First-principles data

Formula, Symmetry, Case, Functional, Remark, Result
ZrC, Fm-3m, "Sn migration by the vacancy mechanism, on Zr's site, paired with a vacancy of Zr", PBEsol on r²SCAN geometries, not checked against measurements, binding energy of the solute–vacancy pair (positive values mean binding) 3.04 eV
CaF₂(111), -, "ligand transfer F* + SiHCl(CH3)2 → Cl* + SiHF(CH3)2, which hands Cl to a top Ca atom (originally bonded to 7 F), surface unit cell of 1.52 nm²", r²SCAN+rVV10, -, "r(Cl-Ca) at the TS, bond formed 2.86 angstrom; r(Si-F) at the TS, bond formed 1.84 angstrom; silicon-chlorine distance in the transition-state geometry, for the bond that breaks 2.29 angstrom; fluorine-calcium distance in the transition-state geometry, for the bond that breaks 2.75 angstrom; ν_imag of the transition state (lower bound) 66 cm-1"
In on the Cu site at the (112)[11̄0] symmetric tilt grain boundary in θ-CuAl₂, -, solute coverage of one atom per 0.83 nm², GGA-PBEsol, not checked against measurements, "E_seg at the most stable segregation site, relative to a substitutional site in bulk CuAl₂ (negative if bound) -0.50 eV"
CdTe, -, "Tc_Cd defect, spin magnetic moments of 4 and 5 μB in charge states +1 and 0, respectively", DD-r²SCAN, the spin is unsure; from an extrapolated curve; such values missed their lab check, "E(q = +1, Req of q = 0) − E(q = +1, Req of q = +1) 0.22 eV; Huang–Rhys factor for lattice relaxation after the charge-state change 0 → +1, evaluated in charge state +1 28"
a-GaZnO (Ga:Zn = 5:1), -, "Ga atom (bonded to 4 O at 1.80 to 1.88 Å) (the lower in coupling of 2 such), pristine structure from quench run 7", LAK on r²SCAN geometries, such values missed their lab check; a learned potential made the glass, quadrupole interaction constant C_Q of the ⁷¹Ga nucleus -16.7 MHz
GaAlSb2, P-4m2, "Cd on Al's site, an ordered alloy", DD-RSH-CAM, "spin-orbit coupling matters here, and is left out; may be too deep; this method missed its lab check", trap level Et − Ev (0/-) 0.23 eV; trap depth Ec − Et (0/-) 0.93 eV
an extra Br atom in amorphous Ru50Ta50, -, "in one cell, at the highest saddle of the easiest endless path, with nearby atoms Ru 2.33, Ta 2.39, Ta 2.50, Ru 2.61, Ru 2.71, Ta 2.74, Ta 2.77, Ta 2.85 Å away, without zero-point energy", RPBE on rescaled r²SCAN geometries, not checked against measurements; the chain of hops may not join up in DFT; for H in metallic glasses such barriers are mostly above the measured ones; a learned potential made the glass, Ea for permeation from Br₂(g) per atom 4.30 eV
ordered Hf₀.₅Zr₀.₅O₂, "Pc, No. 7", "Al_Zr–Ta_Hf, polar orthorhombic phase, Hf and Zr in alternate (001) planes, charge +1, spin 1/2, about C1 symmetry, nucleus: Zr with 7 O at 2.04 to 2.30 Å, 3.67 Å from the atom with the most spin", r²SCAN on HSE06 geometries, "hardly checked against measurements for such a metal; a lower, rearranged state exists; the isotropic part lacks core polarization; in a test radical the isotropic part was over 25% off the all-electron value", ⁹¹Zr anisotropic hyperfine coupling constant b (A∥ = a + 2b) 0.17 MHz